Calculated properties

* amorphous TiSi2O6, reaction Si-O + H2O → Si-OH + H-O of one molecule with one Si-O bond, at one 1.66 Å bond picked for a low transition state, with the attacked Si bonded to 4 O, and the leaving O to 1 Si and 1 Ti at an angle of 142° to the bond: transition-state theory on r²SCAN+rVV10 (remark: not checked against measurements; a learned potential made the glass; other bonds change too; may be several orders of magnitude too high; the search is unsure in glasses with a metal; rough, as the saddle's unstable mode wasn't resolved; counted from a lower form of the glass; no tunnelling or back reaction) log10 of the rate per bond in s⁻¹ (in equilibrium with the gas at 1 bar, 25 °C) 5.2